First-principles data

[DD-PBE0 on HSE06 geometries] monoclinic hafnium dioxide, In-Ta pair (In(Hf)–Ta(Hf)), charge -1, spin 1/2, about C1 symmetry, nucleus: O with 1 Hf at 2.01 Å, 1 Ta at 2.01 Å and 1 In at 2.24 Å, 2.01 Å from the atom with the most spin (remark: the sign means little, as η is near 1): quadrupolar coupling constant χ of oxygen-17 = 1.41 MHz
[HSE06 on r2SCAN geometries] a-In-Ga-O (cation ratio In:Ga = 1:2), O atom (bonded to 1 In and 2 Ga; 3.69 Å from the defect) at interstitial H (charge +1; as a hydroxyl; nearest metals Ga at 2.6 Å, Ga at 2.6 Å, Ga at 2.7 Å, Ga at 3.1 Å and In at 3.3 Å) (remark: such values missed their lab check; a learned potential made the glass; includes a lasting rearrangement of the glass): ¹⁷O QCC (C_Q) = 5.08 MHz
[r2SCAN+rVV10] polar Pca2₁ ZrO2 containing Pr on 6.25% of cation sites together with compensating O-site vacancies on 1.56% of O sites, cell relaxed to zero stress, single Zr30Pr2O63 SQS, lowest-energy polarization inversion path found with no imposed uniformity, 32 f.u. (remark: not checked against measurements): activation barrier for ferroelectric switching = 29.2 meV per formula unit
[optB88-vdW//rev-vdW-DF2] the reaction CHOH* → CH* + OH* on Hf/N-terminated HfN(100) (remark: not checked against measurements): reaction energy with each species adsorbed separately = -1.50 eV
[ωB97M-V/SMD//B3LYP-D4] aqueous oxidation of the Si-H bond of Si(OH)3-H by peracetic acid with HF, +3 explicit H2O, [preassociated etchant] = 1 M, stepwise oxidation (remark: this method missed its lab check; the change with temperature is unreliable): largest free energy barrier at 80 °C measured from the reactants or any preceding minimum = 114.5 kJ/mol, log10(k_Eyring/s⁻¹) per bond at 80 °C with 1 mol/L pre-associated etchant = -4.1
[DD-r2SCAN] beta-trisilicon tetranitride [P6_3/m], C-vacancy pair (C(Si)–v(N)), at the N site with 3 Si neighbors (average distance 1.74 Å), spin moment 1 μB in the 0 charge state and 0 μB in the -1 charge state, with the 0 charge state in a metastable structure: configuration coordinate displacement ΔQ for the 0/-1 transition = 1.24 amu^½ Å, maximum displacement of any atom between the q = 0 and q = -1 geometries = 0.25 angstrom
[r2SCAN+rVV10] α-cristobalite SiO2(101) slab with single (Q3) silanols at a coverage of 4.9 nm⁻², Sb atom (in C3H9ClSbSiTe; bonded to Cl and Te, and to O of the surface) of the adsorbed product of the step O-SbCl2* + Te(SiMe3)2 → O-SbCl(Te(SiMe3))* + SiMe3Cl (earlier: SbCl3 binds at O-H and loses Cl as HCl), at a coverage of 0.61/nm² (remark: the product may have lower forms): Sb-Cl bond distance = 2.39 angstrom, Sb-Te bond distance = 2.80 angstrom, Sb(adsorbate)-O(surface) bond distance = 1.95 angstrom, vertical distance above the highest heavy atom of the adsorbate-free surface = 1.3 angstrom
[DFT-r2SCAN] amorphous In-Ga-Zn oxide (In:Ga:Zn = 1:4:1), Ga atom (neighbours O at 1.80, 1.83 and 1.93 Å; H at 1.62 Å; nearest metal Ga at 3.08 Å; 1.62 Å from the defect) at an O vacancy holding one H (charge +1; as H on metal; the missing O was bonded to 1 In, 2 Ga and 1 Zn; nearest metals Ga at 1.8 Å, Zn at 2.1 Å, Ga at 2.3 Å, In at 2.4 Å and Ga at 3.5 Å) (remark: such values missed their lab check; a learned potential made the glass): ⁷¹Ga quadrupole coupling constant (C_Q) = 18.4 MHz, quadrupolar asymmetry = 0.71
[harmonic transition-state theory on rev-vdW-DF2] elementary step *SiBrI → *SiI + *Br on the Si/Ti-terminated (131) facet of TiSi2 (C54 structure, a < b < c) (remark: this method missed its lab check on barriers; a bond is so stretched that an adsorbate may be little more than its pieces; further bonds break past the saddle): decadic logarithm of the forward rate coefficient in s⁻¹ at 200 °C = 12.2, decadic logarithm of the forward rate coefficient in s⁻¹ at 300 °C = 12.2, decadic logarithm of the forward rate coefficient in s⁻¹ at 400 °C = 12.2
[DFT-r2SCAN] amorphous indium gallium zinc oxide with an atomic ratio of In:Ga:Zn = 1:1:4, Zn atom (bonded to 4 O; 2.61 Å from the defect) at an O vacancy (charge +2; the missing O was bonded to 1 In and 2 Zn; nearest metals Zn at 1.9 Å, Zn at 2.2 Å, Zn at 2.6 Å, In at 3.0 Å and In at 3.4 Å) (remark: such values missed their lab check; a learned potential made the glass): C_Q(⁶⁷Zn) = -13.6 MHz, quadrupolar asymmetry = 0.77
[harmonic transition-state theory on r2SCAN+rVV10//rev-vdW-DF2] reaction Ni(dmap)2* → Ni(dmap)* + dmap* on Ni/Si-terminated NiSi(111) precovered with 3.9 CH3 per nm², 1.54 nm² cell, dmap: 1-dimethylamino-2-propoxide (remark: the same calculation in rev-vdW-DF2 missed its lab check on clean surfaces' barriers; a bond is so stretched that an adsorbate may be little more than its pieces; the barrier may be far too high, as the path may not begin at the reactant's lowest pose; the saddle has no imaginary mode on a rigid slab; the layer rearranges into a higher form than its reference, and a lower one may exist; DFT didn't follow the whole path; may be too fast, as any rise to the separated fragments isn't counted): decadic logarithm of the forward rate coefficient in s⁻¹ at 200 °C = -14.1, decadic logarithm of the forward rate coefficient in s⁻¹ at 300 °C = -9.5, decadic logarithm of the forward rate coefficient in s⁻¹ at 400 °C = -6.3
[PBE0-D3(BJ) on r2SCAN+rVV10 geometries] a-SiC:H with 42 at.% H (modeled as Si40C44H60), reaction Si-C + HCl → Si-Cl + H-C of one molecule with one Si-C bond, single 1.88 Å Si–C bond, a low-TS choice, attacked Si linked to 3 C and 1 Si, leaving C linked to 2 H and 2 Si at angles of 111°, 111° and 112° to the bond (remark: the glass is a bond-switching model): calculated zone-center band gap of the bare supercell before adding the molecule = 4.32 eV, calculated zone-center band gap of the supercell with the intact molecule next to the reaction site = 4.34 eV, calculated E_g (Γ point, TS) = 4.17 eV, calculated supercell band gap at Γ in the product state = 4.31 eV
[r2SCAN ΔSCF on r2SCAN+rVV10 geometries] bare MgO(100), surface Mg atom (bonded to 5 O; 2.2 Å below the adsorbate-free surface's top heavy atom) beside intact adsorbed TaCl5, coverage 0.71 per nm² (remark: its lab check passed, but had no case like this; its calibration, in a metal, may not carry over; a bond of the surface opens): Mg 2p3/2 binding energy (referenced to the vacuum level of the adsorbate-free surface, calibrated to one measured line) = 53.57 eV
[DFT-HSE06] N on O's site near the interface of SiO2 on Si3N4, 1.4 Å into the amorphous SiO2 from interface 2, at a site bonded to 2 Si (remark: one site in one model): total spin magnetisation in charge state -1 = 0.00 Bohr magnetons, d_min of the N atom (bond to Si, q = -1) = 1.645 angstrom, IAO charge on the nitrogen atom (q = -1) = -1.19 e
[r2SCAN-D4//ωB97X-D3(BJ)] gaseous Fe(iPr-amd)2, name: bis(N,N'-diisopropylacetamidinato)iron (remark: not checked against measurements; more diffuse functions might bind the anion more; the ion is at best metastable): adiabatic electron affinity = -0.05 eV, first VDE of the corresponding monoanion = 0.41 eV
[DFT-r2SCAN] a-Ga-Zn-O (cation ratio Ga:Zn = 5:1), O atom (bonded to 3 Ga; 2.94 Å from the defect) at an O vacancy (charge +2; the missing O was bonded to 3 Ga; nearest metals Ga at 2.1 Å, Ga at 2.6 Å, Ga at 2.7 Å, Ga at 2.9 Å and Ga at 3.8 Å) (remark: such values missed their lab check; a learned potential made the glass; includes a lasting rearrangement of the glass): ¹⁷O QCC (C_Q) = 6.74 MHz, quadrupolar asymmetry = 0.40
[BEEF-vdW on rev-vdW-DF2 geometries] unmodified RuAl (110) surface, ordered monolayer of the carboxylic acid C7H5F9O2 (R-COOH → RCOO* + ½ H2, R = 1H,1H,2H,2H-perfluorohexyl), surface density 2.28 molecules per nm², 2 in each cell (remark: this kind of calculation missed its lab check; r2SCAN+rVV10's magnetism here may be an artefact; such changes were mostly too negative): work function difference (coated minus uncoated) = 0.02 eV
[DFT-r2SCAN] interstitial H near the interface of HfSiO4 on Si(001), 0.2 Å into the amorphous HfSiO4 from interface 2, the lower (001) face of Si against HfSiO4, bonded to 1 O at charge +1, bonded to 1 Si at charge -1 (remark: one site in one model; the same calculation in HSE06 missed its lab check): (0/-1) charge transition level above the Si VBM = 0.48 eV
[LAK on r2SCAN geometries] a-In-Ga-O (cation ratio In:Ga = 2:1), In atom (bonded to 6 O at 2.10 to 2.38 Å), pristine, quenched model 4 (remark: such values missed their lab check, which had only other elements; a learned potential made the glass): C_Q(¹¹⁵In) = -167 MHz
[harmonic transition-state theory on RPBE//rev-vdW-DF2] reaction CoCp(CO)2* → Co(CO)2* + (Cp)* on Si-terminated CoSi2(111) precovered with 8.1 H per nm², periodic surface cell of 1.49 square nanometres (remark: the layer has a lower arrangement that the search missed; DFT didn't follow the whole path; may be too fast, as any rise to the separated fragments isn't counted): log10(reaction probability per collision from the gas) at 300 °C, site blocking by the layer ignored = -13.1
[PBE0-D3(BJ)/SMD//B3LYP-D4] Si–N bond cleavage in Si(OH)3-N(CH3)SiH3 (a cluster model of SiCN) by F⁻ in aqueous solution, associative pathway, 3 additional explicit waters, etchant concentration 1 mol/L (remark: this method missed its lab check; ωB97M-V's Si-N barriers are far below those from measured etch rates): largest free energy barrier at 25 °C measured from the reactants or any preceding minimum = 61.7 kJ/mol, log10 of the Eyring rate constant per bond (s⁻¹) at 25 °C and 1 M etchant = 2.0
[DFT-HSE06] O vacancy near the amorphous SiO2/β-Ga2O3(-201) interface, 1.7 Å into the β-Ga2O3 from interface 1, total charge 0, reaction: the O vacancy + H2 → 2 H on its cations (remark: one path at one site in one model; not checked against measurements): E_a (forward) = 0.87 eV, activation energy for the reverse reaction, E_a,r = 2.05 eV, reaction energy (negative = exothermic) = -1.18 eV
[RPBE] scandium(III) nitride [Fm-3m], pure shear stress on the (110) plane in the [1-10] direction (remark: past the first instability in r2SCAN): shear force per unit deformed area at 7% shear strain = 8.38 GPa, shear force per unit deformed area at 10.5% shear strain = 11.9 GPa, shear force per unit deformed area at 14% shear strain = 14.5 GPa, shear force per unit deformed area at 17.5% shear strain = 16.6 GPa, shear force per unit deformed area at 21% shear strain = 17.7 GPa, shear force per unit deformed area at 24.5% shear strain = 18.4 GPa
[DFT-PBEsol] a 6-atom Mo cluster on graphene, lowest form found, unreacted with the surface (remark: the same calculation in r2SCAN+rVV10 missed its lab check): E_b = [n E_adatom/slab − E_cluster/slab − (n − 1) E_slab]/n = 3.42 eV